Simulation summary

Crystal & Case & Method & Remark & ΔG at 25 °C [kJ mol⁻¹] \\
\hline
the aqueous reaction HCl + Al(OH)2(NH2)(H2O) → NH3 + AlCl(OH)2(H2O) & undissociated molecules at 1 mol/L in pure water, no explicit solvent & PBE0-D3(BJ)/SMD//B3LYP-D4 & checked against only a few measurements & -12.5 \\
the aqueous reaction NH2OH + H16Si10 (SMILES [SiH2]1[SiH]2[SiH2][SiH]3[SiH2][SiH]1[SiH2][SiH]([SiH2]2)[SiH2]3) → H17NOSi10 (SMILES NO[Si]12[SiH2][SiH]3[SiH2][SiH]([SiH2][SiH]([SiH2]3)[SiH2]1)[SiH2]2) + H2 & undissociated molecules at 1 mol/L in pure water, no explicit solvent & PBE0-D3(BJ)/SMD//B3LYP-D4 & checked against only a few measurements & -22.1 \\
aqueous-phase reaction between NH$_{2}$OH and Ge(GeH$_{3}$)$_{4}$ forming Ge(GeH$_{3}$)$_{3}$(ONH$_{2}$) and GeH$_{4}$ & un-ionized molecules at 1 M in pure water, without explicit solvation & r²SCAN-D4/SMD//B3LYP-D4 & checked against only a few measurements & 26.1 \\
the aqueous reaction CH3C(O)OOH + SiF(OH)2(GeH3) → CH3COOH + SiF(OH)2(OGeH3) & undissociated molecules at 1 mol/L in pure water, no explicit solvent & ωB97M-V/C-PCM//B3LYP-D4 & checked against only a few measurements & -470.9 \\
aqueous-phase reaction between SiF$_{3}$(NHBH$_{2}$) and HF forming BH$_{2}$(NH$_{2}$) and SiF$_{4}$ & un-ionized molecules at 1 M in pure water, without explicit solvation & ωB97M-V/C-PCM//B3LYP-D4 & checked against only a few measurements & -70.1 \\
aqueous-phase reaction between H$_{2}$O$_{2}$ and Al(OH)$_{2}$(AsH$_{2}$)(H$_{2}$O) forming H$_{2}$O and Al(OH)$_{2}$(OAsH$_{2}$)(H$_{2}$O) & un-ionized molecules at 1 M in pure water, without explicit solvation & ωB97M-V/C-PCM//B3LYP-D4 & checked against only a few measurements & -376.6 \\
aqueous-phase reaction between SiF$_{2}$(NH$_{2}$)(NHSiH$_{3}$) and H$_{2}$O$_{2}$ forming SiH$_{3}$(NH$_{2}$) and SiF$_{2}$(NH$_{2}$)(OOH) & un-ionized molecules at 1 M in pure water, without explicit solvation & DLPNO-CCSD(T)/CBS//B3LYP-D4 plus ωB97M-V/SMD solvation & checked against only a few measurements & -3.1 \\
aqueous reaction CH3C(O)OOH + H16Ge10O2 (SMILES [OH][Ge]1([OH])[GeH]2[GeH2][GeH]3[GeH2][GeH]([GeH2]2)[GeH2][GeH]1[GeH2]3) → CH3COOH + H16Ge10O3 (SMILES [OH][Ge]1([OH])[O][GeH]2[GeH2][GeH]3[GeH2][GeH]([GeH2]2)[GeH2][GeH]1[GeH2]3) & un-ionized molecules at 1 M in pure water, without explicit solvation & LC-ωPBE-D3(BJ)/SMD//B3LYP-D4 & checked against only a few measurements & -362.4 \\
aqueous reaction HF + Si(OH)3(Si(OH)3) → SiH(OH)3 + SiF(OH)3 & un-ionized molecules at 1 M in pure water, without explicit solvation & r²SCAN-D4/SMD//B3LYP-D4 & checked against only a few measurements; the continuum hydrates HF too weakly & -174.2 \\
the aqueous reaction H2O2 + GeF2(OH)(OSiH3) → GeF2(OH)(OOH) + SiH3(OH) & undissociated molecules at 1 mol/L in pure water, no explicit solvent & r²SCAN-D4/SMD//B3LYP-D4 & checked against only a few measurements & 20.4 \\
aqueous reaction HF + H16Ge10 (SMILES [GeH2]1[GeH]2[GeH2][GeH]3[GeH2][GeH]1[GeH2][GeH]([GeH2]2)[GeH2]3) → H17FGe10 (SMILES [F][GeH]1[GeH2][GeH]2[GeH2][GeH]([GeH3])[GeH2][GeH]([GeH2]1)[GeH2]2) & un-ionized molecules at 1 M in pure water, without explicit solvation & PBE0-D3(BJ)/SMD//B3LYP-D4 & checked against only a few measurements; the continuum hydrates HF too weakly & 27.4 \\
the aqueous reaction H2O + Ge(OH)(OGeOH) → Ge(OH)2 + Ge(OH)2 & undissociated molecules at 1 mol/L in pure water, no explicit solvent & PBE0-D3(BJ)/SMD//B3LYP-D4 & checked against only a few measurements & -4.6 \\